Simulation summary

We ran ωB97X-D3(BJ) on gaseous WCl5(OMe2)⁻ (triplet, anion of: pentachloro(dimethyl ether)tungsten) and found that its shortest W-Cl distance (center to ligand) is 2.285 Å, its longest W-Cl distance (center to ligand) is 2.404 Å, its W-O distance is 2.231 Å, its smallest Cl-W-Cl angle is 88 degrees, its largest Cl-W-Cl angle is 175 degrees and its smallest Cl-W-O angle is 81 degrees.
We ran ωB97X-D3(BJ) on gaseous WCl5(SMe2) (name: pentachloro(dimethyl sulfide)tungsten) and found that its shortest W-Cl distance (center to ligand) is 2.260 Å, its longest W-Cl distance (center to ligand) is 2.321 Å, its W-S distance is 2.583 Å, its smallest Cl-W-Cl angle is 90 degrees, its largest Cl-W-Cl angle is 177 degrees and its smallest Cl-W-S angle is 81 degrees.
We ran ωB97X-D3(BJ) on gaseous WCl5(SMe) (name: pentachloro(methanethiolato)tungsten) and found that its shortest W-Cl distance (center to ligand) is 2.267 Å, its longest W-Cl distance (center to ligand) is 2.301 Å, its W-S distance is 2.312 Å, its smallest Cl-W-Cl angle is 84 degrees, its largest Cl-W-Cl angle is 170 degrees and its smallest Cl-W-S angle is 80 degrees.
We ran PBE0-D3(BJ) on gaseous WCl5(py) (py: pyridine) and found that its shortest W-Cl distance (centre to ligand) is 2.262 Å, its longest W-Cl distance (centre to ligand) is 2.325 Å, its W-N distance (centre to ligand) is 2.268 Å, its intrinsic atomic orbital charge on the central W is 1.28 e and its Bader charge on the central W is 2.40 e.